DFT results

Formula & Symmetry & Method & Result \\
\hline
HfPd2Au4 & C2/m & r2SCAN meta-GGA & η of the EFG at Hf 0.84 \\
TaPd2Pt8 & C2/m & r2SCAN meta-GGA & η of the EFG at Pd 0.31 \\
Mg$_2$FeIr$_5$B$_2$ & P4/mbm & r2SCAN meta-GGA & η of the EFG at B 0.18 \\
Ca$_2$SnN & P2$_1$/m & r2SCAN meta-GGA & η of the EFG at Sn 0.61; η of the EFG at N 0.00 \\
Fe$_5$CoIr$_6$ & C2/m & r2SCAN meta-GGA & η of the EFG at Co 0.14 \\
NbCo$_2$Ir & P4/mmm & r2SCAN meta-GGA & η of the EFG at Co 0.42 \\
Au7In2Bi & Cmmm & r2SCAN meta-GGA & η of the EFG at Bi 0.02 \\
Ce$_3$NiPt$_2$InSn$_2$ & Amm2 & r2SCAN meta-GGA & η of the EFG at In 0.21 \\
ScNiIrSi$_2$ & I$\bar{4}$m2 & r2SCAN meta-GGA & η of the EFG at Ni 0.19 \\